Computed values

a free-standing (100) film of 6 cation layers cut from antipolar orthorhombic (Pbca) HfO2, indexed on a 10.0 × 5.2 × 5.0 Å cell, with 3 H2O taken up on each face per 26 Å² cell by HSE06 on r2SCAN+rVV10 geometries (remark: the same calculation in r2SCAN+rVV10 missed its lab check) → surface energy (mean of both faces, relative to the crystal and free H2O at 0 K) -0.3 J/m², adsorption energy per H2O relative to the bare film (negative if favorable) -1.227 eV
m-ZrO2 (-101) slab in vacuum (P21/c, 8 cation layers), Cl substituted for O at 2 Cl per O, 1 O replaced per 35 Å² on each face by r2SCAN on r2SCAN+rVV10 geometries (remark: not checked against measurements) → surface energy (mean of both faces, relative to the crystal and free HCl and H2O at 0 K) 0.5 J/m², E − E_ref (ref.: bulk monoclinic P21/c with isolated HCl and H2O at 0 K) 131.5 meV per cation, substitution energy per O replaced with 2 Cl, relative to the clean slab, with HCl as reactant and H2O as by-product (negative if exothermic) -2.184 eV, magnitude of the vacuum-level offset between the two faces 0.00 eV